DFT results

| Crystal | System | Functional | Remark | Energy relative to the polar orthorhombic Pca2_1 phase [meV per formula unit] |
|---|---|---|---|---|
| (La, Nb)-codoped t-HfO₂ (P42/nmc) with dopants on 6.25% and 6.25% of cation sites, respectively | stress-free, one quasi-random Hf28La2Nb2O64 cell | DFT-r2SCAN | the same calculation in r2SCAN+rVV10 missed its lab check; the tetragonal cell is distorted, and is tetragonal only on average | 37.5 |
| monoclinic (P21/c) HfO2 with Er on 6.25% of the cation sites and compensating vacancies on 1.56% of the O sites | stress-free, one quasi-random Hf30Er2O63 cell | DFT (LDA) | not checked against measurements | -39.4 |
| antipolar o-HfO₂ (Pbca) doped with 6.25 cat.% Nb and with N on 3.12% of the anion sites | stress-free, one quasi-random Hf30Nb2O62N2 cell | DFT (LDA) | not checked against measurements | -16.7 |
| monoclinic (P21/c) HfO₂ where La and Sc occupy 3.12% and 3.12% of the cation sites and compensating vacancies occupy 1.56% of the O sites | stress-free, one quasi-random Hf30LaScO63 cell | HSE06 on r²SCAN+rVV10 geometries | not checked against measurements | -55.1 |
| monoclinic (P21/c) ZrO2 with In on 3.12% of the cation sites and Nb on 3.12% of the cation sites | stress-free, one quasi-random Zr30InNbO64 cell | DFT-PBEsol | not checked against measurements | -49.6 |
| monoclinic (P21/c) Hf0.5Zr0.5O2 with Gd on 3.12% of the cation sites and Ta on 3.12% of the cation sites | stress-free, one quasi-random Hf15Zr15GdTaO64 cell | DFT-r2SCAN | not checked against measurements | -50.7 |
| antipolar orthorhombic (Pbca) Hf₀.₅Zr₀.₅O₂ doped with 12.5 cat.% Sc, charge-compensated by oxygen vacancies on 3.12% of the O sites | stress-free, one quasi-random Hf14Zr14Sc4O62 cell | DFT-r2SCAN | not checked against measurements | -3.6 |
| tetragonal (P42/nmc) ZrO2 with Y on 12.5% of the cation sites, Ce on 6.25% of the cation sites and compensating vacancies on 3.12% of the O sites | stress-free, one quasi-random Zr26Y4Ce2O62 cell | DFT-PBEsol | the same calculation in r2SCAN+rVV10 missed its lab check; the polar phase is strongly distorted | -34.8 |
| antipolar orthorhombic (Pbca) ZrO2 with Al on 6.25% of the cation sites, Ge on 3.12% of the cation sites and compensating vacancies on 1.56% of the O sites | stress-free, one quasi-random Zr29Al2GeO63 cell | DFT-r2SCAN | not checked against measurements; the polar phase is strongly distorted | 27.6 |
| t-ZrO₂ (space group P42/nmc) with 6.25% Y on cation sites, 1.56% compensating V_O and 3.12% uncompensated V_O, each per O site | stress-free, one quasi-random Zr30Y2O61 cell | r²SCAN+rVV10 | this method missed its lab check | -14.7 |
| monoclinic (P21/c) HfO₂ where La and Ti occupy 12.5% and 6.25% of the cation sites and compensating vacancies occupy 3.12% of the O sites | stress-free, one quasi-random Hf26La4Ti2O62 cell | DFT-r2SCAN | not checked against measurements; the polar phase is strongly distorted | -12.8 |
| antipolar orthorhombic (Pbca) Hf₀.₅Zr₀.₅O₂ doped with 3.12 cat.% Cd, charge-compensated by oxygen vacancies on 1.56% of the O sites | stress-free, one quasi-random Zr16Hf15CdO63 cell | DFT-PBEsol | not checked against measurements | -12.0 |
| antipolar orthorhombic Hf₀.₅Zr₀.₅O₂ (space group Pbca) in which gadolinium and silicon substitute for 6.25% and 3.12% of the cations, respectively, and 1.56% of the oxygen sites are left empty to compensate | stress-free, one quasi-random Zr15Hf14Gd2SiO63 cell | DFT-PBEsol | not checked against measurements | -4.3 |
| Sn-doped m-HfO₂ (space group P21/c), 3.12 cat.% Sn, with uncompensated O vacancies at 1.56% of O sites | stress-free, one quasi-random Hf31SnO63 cell | DFT-PBEsol | not checked against measurements | -47.5 |
| antipolar orthorhombic (Pbca) HfO2 with Zr on 75% of the cation sites, with the dopants filling adjacent cation planes in turn, normal to the polar phase's a axis | stress-free, Zr24Hf8O64 cell | DFT-r2SCAN | not checked against measurements | -11.6 |
| tetragonal (P42/nmc) HfO₂ doped with Si on 6.25% of the cation sites, plus uncompensated vacancies on 1.56% of the O sites | stress-free, one quasi-random Hf30Si2O63 cell | r²SCAN+rVV10 | this method missed its lab check; the tetragonal cell is distorted, and is tetragonal only on average | -5.7 |
| 6.25 cat.% La + 3.12 cat.% Ti co-doped tetragonal Hf₀.₅Zr₀.₅O₂ (P42/nmc) with compensating O vacancies on 1.56% of O sites | stress-free, one quasi-random Zr15Hf14La2TiO63 cell | DFT-r2SCAN | the same calculation in r2SCAN+rVV10 missed its lab check | 7.5 |
| P21/c monoclinic phase of HfO₂ with Ce dopants occupying 9.38% of cation sites | stress-free, one quasi-random Hf29Ce3O64 cell | HSE06 on r²SCAN+rVV10 geometries | not checked against measurements | -49.4 |
| monoclinic (P21/c) HfO₂ where Y and Ti occupy 6.25% and 3.12% of the cation sites and compensating vacancies occupy 1.56% of the O sites | stress-free, one quasi-random Hf29Y2TiO63 cell | HSE06 on r²SCAN+rVV10 geometries | not checked against measurements | -65.9 |
| monoclinic (P21/c) HfO2 with Ce on 6.25% of the cation sites, with the dopants filling adjacent cation planes in turn, normal to the polar phase's b axis | stress-free, Hf30Ce2O64 cell | HSE06 on r²SCAN+rVV10 geometries | not checked against measurements | -55.1 |
| charge-compensated Ni-doped HfO₂, space group Pbcn (No. 60), 3.12% cation-site doping, 1.56% of O sites vacant | stress-free, one quasi-random Hf31NiO63 cell | DFT-PBEsol | not checked against measurements | 72.6 |
| antipolar orthorhombic (Pbca) Hf0.5Zr0.5O2 with In on 12.5% of the cation sites and Ta on 12.5% of the cation sites | stress-free, one quasi-random Hf12Zr12In4Ta4O64 cell | r²SCAN+rVV10 | not checked against measurements | -15.7 |
| ZrO₂:In,Nb (6.25 and 6.25 cat%, respectively) in the monoclinic P21/c phase | stress-free, one quasi-random Zr28In2Nb2O64 cell | DFT-PBEsol | not checked against measurements | -44.7 |
| antipolar orthorhombic (Pbca) HfO2 with Ce on 12.5% of the cation sites, with the dopants filling adjacent cation planes in turn, normal to the polar phase's b axis | stress-free, Hf28Ce4O64 cell | DFT-PBEsol | not checked against measurements | -9.0 |
| antipolar orthorhombic (Pbca) Hf₀.₅Zr₀.₅O₂ doped with 9.38 cat.% Mg, charge-compensated by oxygen vacancies on 4.69% of the O sites | stress-free, one quasi-random Zr15Hf14Mg3O61 cell | DFT (LDA) | not checked against measurements | -15.7 |
| non-polar orthorhombic (Pbcn) HfO2 with Al on 3.12% of the cation sites and Nb on 3.12% of the cation sites | stress-free, one quasi-random Hf30AlNbO64 cell | DFT-r2SCAN | not checked against measurements | -0.4 |
| antipolar orthorhombic (Pbca) ZrO₂ doped with 9.38 cat.% Be, charge-compensated by oxygen vacancies on 4.69% of the O sites | stress-free, one quasi-random Zr29Be3O61 cell | DFT-r2SCAN | not checked against measurements; a more distorted form of the stress-free polar phase is lower | -24.3 |
| antipolar orthorhombic (Pbca) HfO₂ doped with 18.8 cat.% Sc, charge-compensated by oxygen vacancies on 4.69% of the O sites | stress-free, one quasi-random Hf26Sc6O61 cell | DFT (LDA) | not checked against measurements; the polar phase is strongly distorted; a more distorted form of the stress-free polar phase is lower | -7.9 |
| monoclinic (P21/c) ZrO2 with Lu on 6.25% of the cation sites and Nb on 6.25% of the cation sites | stress-free, one quasi-random Zr28Lu2Nb2O64 cell | DFT (LDA) | not checked against measurements | -36.3 |
| monoclinic (P21/c) Hf₀.₅Zr₀.₅O₂ where La and Sc occupy 3.12% and 3.12% of the cation sites and compensating vacancies occupy 1.56% of the O sites | stress-free, one quasi-random Hf15Zr15LaScO63 cell | r²SCAN+rVV10 | not checked against measurements | -24.9 |
| orthorhombic antipolar ZrO₂ (space group No. 61, Pbca) containing gallium on 12.5% and tantalum on 12.5% of its cation sites | stress-free, one quasi-random Zr24Ga4Ta4O64 cell | HSE06 on r²SCAN+rVV10 geometries | not checked against measurements | 33.9 |
| t-Hf₀.₅Zr₀.₅O₂:Ga (P42/nmc) with 18.8% Ga on the cation sublattice and 4.69% charge-compensating V_O on the O sublattice | stress-free, one quasi-random Hf13Zr13Ga6O61 cell | DFT-PBEsol | the same calculation in r2SCAN+rVV10 missed its lab check; the tetragonal cell is distorted, and is tetragonal only on average | -55.2 |